DFT results

POF3 in P-3m1; r²SCAN+D4; density: 2.41 g/cm³; energy above competing phases: -21 meV/atom; vs observed: POF3 (phase not stated): density = 1.7 g/cm³ (at the melting point)
tetragonal HfBeF₆ in I4̄; r²SCAN; volume: 12 Å³ per atom